DFT results

B on C's site with added H near the interface of SiO2 on the polar faces of 4H-SiC, 3.8 Å into the 4H-SiC from interface 1, the Si face, (0001), of 4H-SiC against SiO2
functional: TASK
remark: one site in one model; a metastable level in HSE06; the passivant doesn't stay bonded at the defect; the same calculation in HSE06 missed its lab check
position of the -1/-2 charge transition level relative to the valence-band maximum of 4H-SiC: 1.88 eV